Computed values

Formula	Space group	Method	Result
La4HfZr2O12	No. 148	PBEsol	calculated band-gap energy 4.06 eV
CdSnHg2Se4	Pmmm	PET-MAD-S 1.6 (machine-learned potential)	atomic volume 24.3 Å3/atom
TiMn3O6	No. 146	MACE-MPA-0 (machine-learned potential)	c44 41.84 GPa; Poisson's ratio (Hill) 0.352; polycrystalline longitudinal sound velocity 7.094 km/s; v_t (polycrystal) 3.391 km/s; Debye temperature derived from elastic moduli 509.7 K
CuMn2BiSe4	No. 8	PBEsol	highest spin magnetic moment among all atomic sites 3.972 μB